Simulation summary

r²SCAN gives MgZr3As4 in Cmmm, #65 a volume-normalized absorption cross section of a small nanosphere in water (400–700 nm) of 15 μm²/μm³ and a volume-normalized absorption cross section of a small nanosphere in water (700–1350 nm) of 8.9 μm²/μm³.

HSE predicts that Na3LaEr2S6 in C2/m, #12 (remark: 4f levels left out) has a calculated E_gap of 3.34 eV.

r²SCAN predicts that Au3Zn2Al in Cmmm, #65 has a spectral reflectance R(λ) at 450 nm of 72 %, a spectral reflectance R(λ) at 550 nm of 73 %, a spectral reflectance R(λ) at 633 nm of 72 % and a spectral reflectance R(λ) at 650 nm of 73 %.

r2SCAN+U shifted to the HSE06 gap gives La2CoInO6 in P21/c, #14 a refractive index n for 589 nm light polarised normal to (001) of 2.23, a n (E ∥ b, λ = 589 nm) of 2.24 and a n_a(589 nm) of 2.26.